amorphous In-Ga-Zn oxide (In:Ga:Zn = 2:3:1), metal with a share of the trapped electrons at an O vacancy (charge 0) by LAK on r2SCAN geometries (remark: such values missed their lab check, which had only other elements; a learned potential made the glass; some sites may ionize in a larger cell; some sites include a lasting rearrangement of the glass) => average absolute ¹¹⁵In quadrupole coupling constant C_Q for the 5 sites where In is bonded to 5 O 211 MHz
amorphous In-Ga-Zn oxide (In:Ga:Zn = 2:1:1), metal with a share of the trapped electrons at an O vacancy (charge 0) by LAK on r2SCAN geometries (remark: such values missed their lab check, which had only other elements; a learned potential made the glass; some sites may ionize in a larger cell; some sites include a lasting rearrangement of the glass) => average absolute ¹¹⁵In quadrupole coupling constant C_Q for the 10 sites where In is bonded to 5 O 226 MHz
a-InGaO (In:Ga = 1:1), nearest metal to an H on metal at an O vacancy holding two H (charge 0) by HSE06 on r2SCAN geometries (remark: such values missed their lab check, which had only other elements; a learned potential made the glass; some sites include a lasting rearrangement of the glass) => mean magnitude of the ¹¹⁵In quadrupolar coupling constant C_Q over 7 sites where that atom is In 278 MHz, lowest absolute value of C_Q(¹¹⁵In) across 7 sites occupied by indium 181 MHz, ¹¹⁵In nuclear quadrupole coupling constant C_Q (absolute value, maximum over 7 indium sites) 461 MHz, 1σ spread in the magnitude of C_Q(¹¹⁵In) across 7 In sites 102 MHz
a-InZnO (In:Zn = 1:2), metal atom (of those within 4 Å) whose 1s level changes most at an O vacancy (charge +2) by HSE06 on r2SCAN geometries (remark: such values missed their lab check, which had only other elements; a learned potential made the glass; some sites aren't minima in HSE06; some sites include a lasting rearrangement of the glass) => mean magnitude of the ¹¹⁵In quadrupolar coupling constant C_Q over 9 sites where that atom is In 260 MHz, lowest absolute value of C_Q(¹¹⁵In) across 9 sites occupied by indium 156 MHz, ¹¹⁵In nuclear quadrupole coupling constant C_Q (absolute value, maximum over 9 indium sites) 372 MHz, 1σ spread in the magnitude of C_Q(¹¹⁵In) across 9 In sites 71 MHz
InGaZnO$_{4}$ in a low-density amorphous state at 4.75 g/cm³, metal with a share of the trapped electrons at an O vacancy holding one H (charge -1; with two electrons trapped on metals) by LAK on r2SCAN geometries (remark: such values missed their lab check, which had only other elements; a learned potential made the glass; most sites may ionize in a larger cell; some sites aren't minima in HSE06; some sites include a lasting rearrangement of the glass; most sites are probably less stable than at charge +1) => mean magnitude of the ¹¹⁵In quadrupolar coupling constant C_Q over 30 sites where that atom is In 280 MHz, lowest absolute value of C_Q(¹¹⁵In) across 30 sites occupied by indium 110 MHz, ¹¹⁵In nuclear quadrupole coupling constant C_Q (absolute value, maximum over 30 indium sites) 437 MHz, 1σ spread in the magnitude of C_Q(¹¹⁵In) across 30 In sites 91 MHz, average absolute ¹¹⁵In quadrupole coupling constant C_Q for the 10 sites where In is bonded to 3 O 321 MHz
a-InZnO (In:Zn = 5:1), metal atom (of those within 4 Å) whose 1s level changes most at interstitial H (charge +1) by LAK on r2SCAN geometries (remark: such values missed their lab check, which had only other elements; a learned potential made the glass; some sites include a lasting rearrangement of the glass) => average absolute ¹¹⁵In quadrupole coupling constant C_Q for the 7 sites where In is bonded to 6 O 137 MHz
amorphous In-Ga-Zn-O (In:Ga:Zn = 2:1:2), nearest metal to an H on metal at an O vacancy holding one H (charge +1) by r²SCAN (remark: such values missed their lab check, which had only other elements; a learned potential made the glass; some sites include a lasting rearrangement of the glass) => mean magnitude of the ¹¹⁵In quadrupolar coupling constant C_Q over 4 sites where that atom is In 321 MHz, lowest absolute value of C_Q(¹¹⁵In) across 4 sites occupied by indium 224 MHz, ¹¹⁵In nuclear quadrupole coupling constant C_Q (absolute value, maximum over 4 indium sites) 430 MHz, 1σ spread in the magnitude of C_Q(¹¹⁵In) across 4 In sites 103 MHz